1. orthorhombic CaIrIn4 (space group Pmma): PBEsol, at 300 K with vibrations atomic volume at 300 K with phonon contributions (PBEsol) 22.96 Å³/atom
2. wurtzite MgTe (space group P6_3mc): r2SCAN+rVV10 lowest optical phonon frequency ω_opt(Γ) 40 1/cm, frequency of the highest optical mode at the Γ point (LO–TO splitting included) 291 1/cm, average frequency of the IR-active modes 241 1/cm
3. L21 Rh2ZrSn: DFT-PBE mass per unit volume 9.92 g cm⁻³, formation energy with respect to competing phases -47 meV/atom, E_coh per atom 5.94 eV per atom, N(E_F) 0.90 per eV per atom
4. NaAlS2 (space group I4/mcm): DFT-r2SCAN mass per unit volume 2.37 g cm⁻³, formation energy with respect to competing phases 44 meV/atom, E_coh per atom 4.02 eV per atom
5. monoclinic KNaTiO3 (space group C2/c): DFT-HSE06 static relative permittivity 11
6. hexagonal Ba2ZnAlGe2 (space group P-6m2): anisotropic Eliashberg theory in PBEsol anisotropic Eliashberg T_c 5.8 K
7. La2Cu (space group Cmcm): DFT-r2SCAN mass per unit volume 6.28 g cm⁻³, formation energy with respect to competing phases 28 meV/atom, E_coh per atom 4.01 eV per atom, N(E_F) 0.88 per eV per atom
8. beta-TeI: r2SCAN+rVV10, averaged at 300 K direction-averaged hole mass 1.23 m0
9. tetragonal Cu9Ga13S24 (space group P-4): HSE06+D3 E_f -0.7 eV per atom
10. LuNiGa5 (space group P4/mmm): DFT-r2SCAN E_f -0.5 eV per atom
11. 1T-NiTe2 (space group P-3m1): DFT-r2SCAN electron-phonon resistivity at 300 K along the direction of highest conductivity 25.40 μΩ·cm, resistivity anisotropy ρ_max/ρ_min 1.08, phonon-limited resistivity at 77 K from the Ziman formula (r2SCAN) 5.22 μΩ·cm, phonon-limited (1/ρ)(dρ/dT) at T = 300 K from r2SCAN 0.347 % per K, τ_Drude (300 K, r2SCAN) 8.6 fs, r2SCAN plasma frequency 4.68 eV
12. orthorhombic PdSeS (space group Pca2_1): r2SCAN+rVV10 mass per unit volume 5.87 g cm⁻³, formation energy with respect to competing phases 16 meV/atom, E_coh per atom 3.72 eV per atom